{"formula": "reaction CO2* → CO* + O* on Al/Ni-terminated NiAl(110) precovered with 8.5 CO per nm²", "case": "0.94 nm² cell", "xc": "RPBE//rev-vdW-DF2", "remark": "the surface itself rearranges", "ETS − E(separately adsorbed products) [eV]": 1.30, "Ea,app (from the gas-phase reactant) [eV]": 1.92}
{"formula": "fcc Rh Σ5 (001) twist grain boundary containing B", "case": "one solute atom per 0.72 nm²", "xc": "RPBE", "remark": "the same calculation in r2SCAN missed its lab check", "segregation energy from interstitial solution in bulk rhodium to the energetically most favourable site (negative if bound) [eV]": -0.84}
{"formula": "MeNH2 adsorbed on fluorinated monoclinic HfO2(-111), with 18.3 F per nm²", "case": "coverage 0.76 per nm², intact", "xc": "RPA@PBEsol//r²SCAN+rVV10", "remark": "not checked against measurements; the surface is metastable, as it has a lower form; a bond of the surface opens", "E_slab+ads − E_slab − E_ads,free [eV]": -1.58}
{"formula": "pristine (100) surface of TiN", "case": "reaction benzaldehyde → C7H5O* + H* (by C-H scission, on the surface's metal atoms), 1.16 nm² cell", "xc": "RPBE//r²SCAN+rVV10", "remark": "not checked against measurements; the product is barely a minimum", "reaction energy to the adsorbed products, relative to the separated reactants [eV]": 1.54}
{"formula": "Hf", "sg": "P6_3/mmc", "case": "copper hopping between interstitial positions", "xc": "PBEsol on r²SCAN geometries", "remark": "the same calculation in r2SCAN missed its lab check; a lower path may be missing", "E_saddle,max − E_sub [eV]": 2.07}
{"formula": "α-quartz SiO2", "case": "point defect Fe_{i}, net spin 3 μB at charge -1 and 2 μB at charge -2, in a metastable form at charge -2", "xc": "DD-r²SCAN", "mass-weighted lattice relaxation ΔQ between the -1 and -2 charge states [amu^½ Å]": 12.24, "maximum atomic displacement between charge states -1 and -2 [Å]": 0.85}
{"formula": "antipolar orthorhombic Pbca ZrO2 with a calcium cation fraction of 3.12% and a compensating oxygen-vacancy concentration of 1.56% of O sites", "case": "stress-free, one quasi-random Zr31CaO63 cell", "xc": "r²SCAN", "remark": "not checked against measurements", "energy referenced to the polar Pca21 structure [meV per formula unit]": -8.6}
{"formula": "a single Ru adatom on W(110) with Ge in a quarter of its top layer", "xc": "transition-state theory on RPBE with r²SCAN+rVV10's prefactor", "remark": "not checked against measurements; the added element's arrangement is assumed; the prefactor is assumed, and may be tenfold off", "site-exchange rate per path with a top-layer atom, 25 °C [s⁻¹]": 3.5e+08, "site-exchange rate per path with a top-layer atom, 100 °C [s⁻¹]": 2e+09, "site-exchange rate per path with a top-layer atom, 250 °C [s⁻¹]": 1.4e+10, "site-exchange rate per path with a top-layer atom, 400 °C [s⁻¹]": 4.3e+10}
{"formula": "gaseous dichlorodioxotungsten (WO2Cl2)", "case": "Cl atom (bonded to W; one of 2 alike), isolated molecule", "xc": "HSE06 ΔSCF on r²SCAN+rVV10 geometries", "remark": "its lab check passed, but lacked some of these elements", "Cl 2p3/2 photoelectron peak position on a vacuum-referenced binding-energy scale calibrated with one experimental line [eV]": 206.92, "ΔBE(Cl 2p3/2) vs. Cl bonded to H in HCl(g) [eV]": -0.47}
{"formula": "a vacancy of S beside a vacancy of S across the layer in free-standing monolayer 1T-SnS2", "xc": "HSE06", "remark": "such sites, shapes and spins missed their lab check", "overall spin moment when the charge is +2 [μB]": 0.0, "overall spin moment when the charge is +1 [μB]": 1, "overall spin moment when the charge is 0 [μB]": 0.0, "overall spin moment when the charge is -1 [μB]": 1, "overall spin moment when the charge is -2 [μB]": 0.0}
{"formula": "HF-mediated Si–N bond breaking with H3O⁺ participation in the Si(OH)3-NH2 cluster model of SiN_x in aqueous media", "case": "3 further explicit waters, etchant at 1 mol/L, its parts already together, associative path", "xc": "PBE0-D3(BJ)/SMD//B3LYP-D4", "remark": "this method missed its lab check", "Gibbs free energy of the reactant complex relative to the separated reactants at 25 °C [kJ mol⁻¹]": -26.5, "G_rel of the Si–F bond-forming, H-transfer transition state TS1 (25 °C, zero at separated reactants) [kJ mol⁻¹]": -8.2, "Gibbs energy of the addition intermediate at 25 °C measured from the isolated reactants [kJ mol⁻¹]": -55.0, "Gibbs energy of the Si–N cleavage/H-transfer transition state TS2 at 25 °C relative to the reactants at infinite separation [kJ mol⁻¹]": -27.3, "Gibbs energy ΔG of the post-reactive complex relative to the reactants at infinite separation (25 °C) [kJ mol⁻¹]": -104.0}
{"formula": "N2/Ni(111)", "xc": "detailed balance with unit sticking on r²SCAN+rVV10//rev-vdW-DF2", "remark": "the same calculation in rev-vdW-DF2 missed its lab check on binding energies", "log10 of the rate constant for desorption in s⁻¹ at 200 °C": 9.5, "log10 of the rate constant for desorption in s⁻¹ at 300 °C": 10.4, "log10 of the rate constant for desorption in s⁻¹ at 400 °C": 11.0}